Calculated properties

* Li4CdZnIn4Se4S6 (P21/m): r²SCAN with spin-orbit coupling spin splitting at the valence edge in r2SCAN 0.000 meV, linear coefficient of the valence edge's spin splitting in r2SCAN 0.00 eV Å, share of Rashba's pattern in the valence edge's spins in r2SCAN 0.00 %, spin splitting at the conduction edge in r2SCAN 0.000 meV, linear coefficient of the conduction edge's spin splitting in r2SCAN 0.00 eV Å